We ran HSE on TiPdAu6 (space group C2/m) and found that its calculated E_gap is 0.00 eV.